[DFT-r2SCAN] F at the Σ5 (210)[001] symmetric tilt grain boundary in fcc Rh, substituting for Rh 0.9 Å from the boundary plane, one solute atom per 0.81 nm² (remark: this method missed its lab check): segregation energy ΔE_seg from a bulk Rh substitutional site (negative if bound) = -1.30 eV